Simulation summary

rock-salt PbTe, [001] axis strained uniaxially by -2.4% by DFT-PBE -> energy relative to the unstrained structure 7.816 meV atom⁻¹, uniaxial tensile stress (negative in compression) -3.107 GPa
In3P2Sb (#156) by PBE+D3(BJ) -> volume per atom 28.3 A^3/atom
Zn3Al2SnO8 (#8) by AM05 (remark: doubtful: it includes the strain energy of another functional's geometry) -> E_form -2.01 eV per atom
ScInGaN3 (#12) by DFT-PBE -> hole effective mass m_h* harmonically averaged over directions 0.554 m₀, G_VRH 90.50 GPa, isotropic Young's modulus in the Voigt–Reuss–Hill (VRH) scheme 233.1 GPa, highest zone-center phonon frequency of the computed cell 594.7 1/cm, energy relative to the ordered Imm2 structure -6.471 meV atom⁻¹